Calculations on the etch step H(g) → H (on the site's own Si), with the surface's Si-Si parted (the first reaction of H• near the Si-Si back bond of (*Si)(*SiF)SiF2; once the site has reacted with 1 F2) on F-terminated Si(110) (one F per surface Si atom) (1.25 nm² surface cell) with r2SCAN+rVV10 (remark: not checked against measurements) yield an E$_{rxn}$ (product minus isolated reactants) of -1.31 eV.
With rev-vdW-DF2, we obtain for cyclo[C(O)CCH$_2$CH$_2$CHCCH$_2$CH$_2$]* → cyclo[C(O)CCHCH$_2$CHCCH$_2$CH$_2$]* + H* on Pt(111) (remark: not checked against measurements) a Δ$_r$E for separately adsorbed species of -0.51 eV.
Calculations on the reaction Al(OH)* + 2 F* → Al vacancy + AlF2(OH)(g) at a top Al atom (originally bonded to 6 F) on α-AlF3(01-12) at its sixfold site (1.92 nm² cell) with RPBE//r2SCAN+rVV10 (remark: not checked against measurements) yield an energy cost of releasing the etch product from the surface into the gas phase of 3.60 eV.
Calculations on the reaction CH3OH* → CH3O* + H* on Ru(10-15) precovered with 5.9 C2H5 per nm² (1.35 nm² cell) with RPBE//rev-vdW-DF2 (remark: the layer has a lower arrangement that the search missed; the search may have missed a lower arrangement of the layer; the reactant is unbound in this method, so this means little) yield an activation energy from the adsorbed reactant of 0.83 eV.
Calculations on the reaction H2* → 2 H* on Al-terminated γ-TiAl(110) precovered with 7.3 I per nm² (1.37 nm² cell) with harmonic transition-state theory on RPBE//rev-vdW-DF2 (remark: the surface itself rearranges; the layer rearranges into a lower form than its reference; an adsorbed state may be short-lived; counts from the reactant's rearranged layer; the search may have missed a lower arrangement of the layer; may include a further rebuilding of the surface; the saddle is mainly another motion than the bond's breaking) yield a log10 of the rate constant of the forward reaction in s⁻¹ at 200 °C of -0.7, a log10 of the rate constant of the forward reaction in s⁻¹ at 300 °C of 1.2, a log10 of the rate constant of the forward reaction in s⁻¹ at 400 °C of 2.5 and a log10 k$_b$ (s⁻¹ per site, unit coverages) at 300 °C of -7.9.
With HSE06, we obtain for Hf$_\text{i}$ migration in fluorite CaF$_2$ (path: the lowest for long-range travel, charge +2) (remark: a rival form or path lies close; the supercell may bias an open shell's anisotropy; not checked against measurements) a lowest principal component of the activation elastic dipole tensor, transition state minus the orientation average of the ground state (positive if the crystal expands) of -0.6 eV, a middle eigenvalue of ΔP = P$_{saddle}$ − ⟨P$_{ground}$ state⟩, with ⟨ ⟩ the average over orientations (positive for lattice expansion) of 9.2 eV and a maximum eigenvalue of the elastic dipole difference P$_{saddle}$ − ⟨P$_{gs}$⟩, with ⟨ ⟩ the average over orientations (positive = expansive) of 13.0 eV.
With r²SCAN, we obtain for an O atom (bonded to 1 Ga and 2 Zn; 3.49 Å from the defect) at an O vacancy holding two H (charge 0; as two H on metals; the missing O was bonded to 1 Ga and 3 Zn; nearest metals Ga at 1.6 Å, Zn at 2.1 Å, Zn at 2.2 Å, Zn at 2.7 Å and Zn at 3.4 Å) in In-Ga-Zn oxide (amorphous, 1:3:6 metal atomic ratio) (remark: not checked against measurements; a learned potential made the glass; with the core hole its sign may differ) an initial-state O 1s core-level binding energy shift relative to the O average in the defect-free film of -0.25 eV and an initial-state ΔBE(O 1s) vs. the same atom without the defect of -0.03 eV.
With r2SCAN+rVV10, we obtain for the band of the N-H stretch of weakly hydrogen-bonded NH bonded to two Si (9 modes per cell) on β-Si3N4(0001) with 6.0 F and 6.0 NH per nm² (cell area 1.5 nm²) an average bond length for the stretching mode of 1.014 Å, an axial component of the bond's Cartesian interatomic force constant of 41.4 eV/Å² and a length of the H···F hydrogen bond of 2.27 Å.